Formula  Case  Theory  Remark  Result
antipolar Pbca HfO$_{2}$ (100) slab in vacuum (6 cation layers)  indices referred to a 10.0 × 5.2 × 5.0 Å cell, in-plane lattice parameters optimized, as-cut areas used, clean surfaces  r2SCAN+rVV10  not checked against measurements; the k-mesh can miss a band edge  electron affinity from the bulk CBM, averaged over both surfaces 3.14 eV
m-Hf$_{0.5}$Zr$_{0.5}$O$_{2}$ (111) slab in vacuum (P21/c, 3 cation layers)  Hf planes alternating with Zr planes, H$_{2}$O coverage: 4 per 49 Å² cell on each face  one-shot HSE06 on r2SCAN+rVV10 orbitals and geometries  not checked against measurements; sensitive to the arrangement of H; the k-mesh can miss a band edge  χ (from bulk CBM, face with higher E$_{vac}$) 1.67 eV; electron affinity χ of the lower-E$_{vac}$ face, referenced to the bulk conduction band minimum 1.56 eV
vacuum-separated ZrO$_{2}$ (010) slab containing 6 cation planes and constructed from the non-centrosymmetric orthorhombic structure (space group Pca2_1)  polar axis ∥ c, biaxial strain ε = -1.5%, uncapped  one-shot HSE06 on r2SCAN+rVV10 orbitals and geometries  not checked against measurements; the k-mesh can miss a band edge  electron affinity from the bulk CBM, averaged over both surfaces 2.58 eV
a free-standing (001) film of 6 cation layers cut from brookite (Pbca) TiO2  indexed on a 9.2 × 5.4 × 5.1 Å cell, with 2 × (O replaced by 2 F) on each face per 50 Å² cell  r2SCAN+rVV10  not checked against measurements; the k-mesh can miss a band edge  χ (from bulk CBM, face with higher E$_{vac}$) 5.51 eV; electron affinity χ of the lower-E$_{vac}$ face, referenced to the bulk conduction band minimum 5.26 eV
freestanding Al$_{2}$O$_{3}$ thin film with (001) surfaces and 6 cation layers derived from the bulk θ structure (C2/m)  clean surfaces, biaxial strain ε = +2%, indices of the 11.8 × 2.9 × 5.6 Å bulk cell  r2SCAN+rVV10  not checked against measurements; the k-mesh can miss a band edge  electron affinity from the bulk CBM, averaged over both surfaces 4.42 eV